Calculated properties

compound, case, functional, remark, result
CF adsorbed on clean cubic TaN(100) (distorted), "coverage 0.65 per nm², intact", r2SCAN+rVV10, "distant slab atoms move, so it may depend on the cell's size; the thin slab distorts; the surface is metastable, as it has a lower form; at best metastable, as a reacted form is lower in r2SCAN+rVV10", surface deformation energy 0.54 eV; adsorbate contribution to the deformation energy 0.27 eV; interaction energy of the deformed adsorbate and surface -4.84 eV; change in nonlocal dispersion energy on adsorption -0.18 eV; change in zero-point vibrational energy on adsorption 0.10 eV; highest harmonic wavenumber of the adsorbate 992 cm⁻¹
"OH on GaN(0001) covered by Cl at three-quarters of a monolayer, counted per top Ga atom", "coverage 0.95 per nm², intact", r2SCAN+rVV10, "the slab has an unscreened polarization field; at best metastable, as a reacted form is lower in r2SCAN+rVV10", surface deformation energy 0.70 eV; adsorbate contribution to the deformation energy 0.00 eV; interaction energy of the deformed adsorbate and surface -2.29 eV; change in nonlocal dispersion energy on adsorption -0.11 eV; change in zero-point vibrational energy on adsorption 0.13 eV; highest harmonic wavenumber of the adsorbate 3539 cm⁻¹
"acetic acid adsorbed on Cu(100), with half a layer of Cl in fourfold hollows (c(2×2))", "coverage 0.99 per nm², intact", r2SCAN+rVV10, -, surface deformation energy 0.00 eV; adsorbate contribution to the deformation energy 0.00 eV; interaction energy of the deformed adsorbate and surface -0.31 eV; change in nonlocal dispersion energy on adsorption -0.20 eV
OH on the fluorinated α-Al2O3 (0001) face with 5.1 on-top F and 5.1 bridging F per square nanometre, "coverage 0.73 per nm², intact", r2SCAN+rVV10, -, surface deformation energy 0.47 eV; adsorbate contribution to the deformation energy 0.00 eV; interaction energy of the deformed adsorbate and surface -1.55 eV; change in nonlocal dispersion energy on adsorption -0.11 eV; change in zero-point vibrational energy on adsorption 0.10 eV; highest harmonic wavenumber of the adsorbate 3688 cm⁻¹
"ZrCp(NMe2)3 adsorbed on hydroxylated bixbyite In2O3(111), with 3.4 bridging OH per nm²", "coverage 0.56 per nm², intact", r2SCAN+rVV10, a bond of the surface opens, surface deformation energy 1.81 eV; adsorbate contribution to the deformation energy 1.82 eV; interaction energy of the deformed adsorbate and surface -5.39 eV; change in nonlocal dispersion energy on adsorption -1.05 eV
RuCp2 adsorbed on bare amorphous HfO2, "coverage 0.84 per nm², intact", r2SCAN+rVV10, "one small patch, and a learned potential made the glass", surface deformation energy 0.21 eV; adsorbate contribution to the deformation energy 0.05 eV; interaction energy of the deformed adsorbate and surface -1.44 eV; change in nonlocal dispersion energy on adsorption -0.48 eV